Calculated properties

Mg7Al (space group P-6m2), neutral Mg vacancy (site 3 of 3), 48-atom cell / LAK / average DOS within approximately ±0.4 eV of the Fermi level: 0.361 states/eV per atom
Li2LaAl (space group #225), neutral Li vacancy, 32-site supercell / DFT (PBE) / average DOS within approximately ±0.4 eV of the Fermi level: 0.516 states/eV per atom
Co4NiSi10 (space group #2), Ir atom occupying a Co lattice site (site 2 of 2), 1/8 substitution / DFT (PBEsol) / average DOS within approximately ±0.4 eV of the Fermi level: 0.295 states/eV per atom
LiC6 (space group #191), neutral Li vacancy, 42-site supercell / DFT (PBEsol) (remark: doubtful) / average DOS within approximately ±0.4 eV of the Fermi level: 0.163 states/eV per atom
La2Zn (space group #140) / DFT (r2SCAN) / average DOS within approximately ±0.4 eV of the Fermi level: 1.106 states/eV per atom / Γ-point frequency of the computational cell's topmost phonon branch: 205.7 cm^-1
GaAlNAs (space group #25), C atom occupying a N lattice site, doped with 25% carbon / DFT (PBE) / average DOS within approximately ±0.4 eV of the Fermi level: 0.179 states/eV per atom
Zr2NbC2N (space group #164), Mo atom occupying a Nb lattice site, 1/4 substitution / DFT (PBEsol) / average DOS within approximately ±0.4 eV of the Fermi level: 0.271 states/eV per atom
TaNbAl6 (space group #12) / DFT (PBE) / average DOS within approximately ±0.4 eV of the Fermi level: 0.166 states/eV per atom
ZrTaC2 (space group P4/mmm) / WC / average DOS within approximately ±0.4 eV of the Fermi level: 0.264 states/eV per atom
PdNi5 (space group #12), Co atom occupying a Ni lattice site (next to 9 Ni and 3 Pd), 1/30 substitution / DFT (r2SCAN) / average DOS within approximately ±0.4 eV of the Fermi level: 1.108 states/eV per atom / electron spin polarization in an energy window around EF: -74.60 % / total magnetic moment per cell: 25.41 μ_B / maximum local spin moment: 2.050 μ_B
RuCuAl4 (space group R-3m) / DFT (LDA) / average DOS within approximately ±0.4 eV of the Fermi level: 0.394 states/eV per atom
G-phase Ti6Ni16Ge7, Mn atom occupying a Ti lattice site, 1/6 substitution / DFT (PBEsol) / average DOS within approximately ±0.4 eV of the Fermi level: 0.726 states/eV per atom / electron spin polarization in an energy window around EF: 3.03 % / total magnetic moment per cell: 3.776 μ_B / maximum local spin moment: 3.498 μ_B